First-principles data

At the DFT-r2SCAN level, Si on B's site next to Si on B's site in BN [F-43m] (charge 0) (remark: such values missed their lab check, which had only other elements) shows an initial-state B 1s BE shift vs. the perfect crystal (avg. of 2 atoms, 2.2 Å from defect center) of 0.34 eV, an initial-state B 1s BE shift vs. the perfect crystal (avg. of 4 atoms, 2.9 Å from defect center) of 0.10 eV and a B 1s XPS binding energy shift from the pristine host (initial-state approximation, one atom 3.4 Å away from the defect center) of 0.01 eV.